Simulation summary

1. SrWO4 in P4/nbm, electrons: HSE06+SOC maximum PF/τ at 300 K 4.7 ×10¹⁰ W/(m K² s), maximum PF/τ at 600 K 14 ×10¹⁰ W/(m K² s), maximum PF/τ at 900 K 22 ×10¹⁰ W/(m K² s)
2. monoclinic SrRb<sub>2</sub>P<sub>2</sub>O<sub>7</sub> in #15, electrons in the conduction band: r²SCAN+SOC maximum PF/τ at 300 K 3.0 ×10¹⁰ W/(m K² s), maximum PF/τ at 600 K 8.4 ×10¹⁰ W/(m K² s), maximum PF/τ at 900 K 14 ×10¹⁰ W/(m K² s)
3. monoclinic ordered GeTe<sub>0.5</sub>Se<sub>0.5</sub> in #6, positive charge carriers (holes): HSE06+SOC maximum power factor per unit relaxation time (PF/τ) for Seebeck magnitudes ≥ 100 μV/K at 300 K 1.7 ×10¹⁰ W/(m K² s), maximum power factor per unit relaxation time (PF/τ) for Seebeck magnitudes ≥ 100 μV/K at 600 K 43 ×10¹⁰ W/(m K² s)
4. orthorhombic calcium gallium arsenide (Ca<sub>5</sub>Ga<sub>2</sub>As<sub>6</sub>) in #55, positive charge carriers (holes): r²SCAN+SOC (remark: The undoped crystal's own electrons and holes change the coefficient by 10 μV/K or more up to 10¹⁹ per cm³ at 600 K and up to 10²⁰ at 900 K, and the second set's often at heavier doping and lower temperature too. Those values, of which some even have their sign reversed, hang on the gap, and on giving electrons and holes the same relaxation time. r2SCAN usually makes a gap too narrow. HSE06 gives these bands a gap of 0.69 eV) maximum PF/τ at 300 K 13 ×10¹⁰ W/(m K² s), maximum PF/τ at 600 K 22 ×10¹⁰ W/(m K² s), maximum PF/τ at 900 K 27 ×10¹⁰ W/(m K² s)
5. monoclinic lanthanum dioxide carbonate (La<sub>2</sub>O<sub>2</sub>(CO<sub>3</sub>)) in #15, electrons in the conduction band: HSE06+SOC maximum PF/τ at 300 K 10 ×10¹⁰ W/(m K² s), maximum PF/τ at 600 K 23 ×10¹⁰ W/(m K² s), maximum PF/τ at 900 K 32 ×10¹⁰ W/(m K² s)
6. monoclinic FePS in #14, electrons in the conduction band: r²SCAN+SOC (remark: The undoped crystal's own electrons and holes change the coefficient by 10 μV/K or more up to 10¹⁸ per cm³ at 600 K and up to 10²⁰ at 900 K, and the second set's often at heavier doping and lower temperature too. Those values hang on the gap, and on giving electrons and holes the same relaxation time. r2SCAN usually makes a gap too narrow) maximum PF/τ at 300 K 6.3 ×10¹⁰ W/(m K² s), maximum PF/τ at 600 K 18 ×10¹⁰ W/(m K² s), maximum PF/τ at 900 K 31 ×10¹⁰ W/(m K² s)
7. rhombohedral Y<sub>6</sub>SeO<sub>12</sub> in #148, positive charge carriers (holes): HSE06+SOC maximum PF/τ at 300 K 16 ×10¹⁰ W/(m K² s), maximum PF/τ at 600 K 19 ×10¹⁰ W/(m K² s), maximum PF/τ at 900 K 19 ×10¹⁰ W/(m K² s)
8. Al2TeO6 in P42/mnm, holes: r²SCAN+SOC maximum PF/τ at 300 K 4.8 ×10¹⁰ W/(m K² s), maximum PF/τ at 600 K 13 ×10¹⁰ W/(m K² s), maximum PF/τ at 900 K 22 ×10¹⁰ W/(m K² s)
9. cubic Hf-Au-In compound HfAuIn in #216, positive charge carriers (holes): r²SCAN+SOC (remark: The undoped crystal's own electrons and holes change the coefficient by 10 μV/K or more up to 10¹⁹ per cm³ at 600 K and up to 10²⁰ at 900 K, and the second set's often at heavier doping and lower temperature too. Those values, of which some even have their sign reversed, hang on the gap, and on giving electrons and holes the same relaxation time. HSE06 gives these bands a gap of 0.51 eV) maximum PF/τ at 300 K 9.3 ×10¹⁰ W/(m K² s), maximum PF/τ at 600 K 24 ×10¹⁰ W/(m K² s), maximum PF/τ at 900 K 41 ×10¹⁰ W/(m K² s)
10. monoclinic InSbSe in #6, positive charge carriers (holes): r²SCAN+SOC (remark: The undoped crystal's own electrons and holes change the coefficient by 10 μV/K or more up to 10¹⁸ per cm³ at 900 K, and the second set's often at heavier doping and lower temperature too. Those values hang on the gap, and on giving electrons and holes the same relaxation time. r2SCAN usually makes a gap too narrow. HSE06 gives these bands a gap of 1.30 eV) maximum PF/τ at 300 K 5.2 ×10¹⁰ W/(m K² s), maximum PF/τ at 600 K 14 ×10¹⁰ W/(m K² s), maximum PF/τ at 900 K 22 ×10¹⁰ W/(m K² s)
11. monoclinic sodium orthothioborate (Na<sub>3</sub>BS<sub>3</sub>) in #15, positive charge carriers (holes): r²SCAN+SOC maximum PF/τ at 300 K 23 ×10¹⁰ W/(m K² s), maximum PF/τ at 600 K 37 ×10¹⁰ W/(m K² s), maximum PF/τ at 900 K 39 ×10¹⁰ W/(m K² s)
12. orthorhombic K-Ag-Bi compound K<sub>2</sub>AgBi in #63, electrons in the conduction band: HSE06+SOC maximum PF/τ at 300 K 3.4 ×10¹⁰ W/(m K² s), maximum PF/τ at 600 K 19 ×10¹⁰ W/(m K² s), maximum PF/τ at 900 K 44 ×10¹⁰ W/(m K² s)